Computed values

Task: estimate the DFT-PBEsol result for Te substituting for Cl in a sheet of PbCl₂ (7.14% Te).
Answer: net spin moment of the cell 1 μB and largest spin moment on one atom 0.272 μB

Q: What does DFT-PBEsol give for the (100) surface plane of orthorhombic FeAlF₅ [No. 71] (5.4 Å film)?
A: The largest spin moment on one atom is 3.352 μB.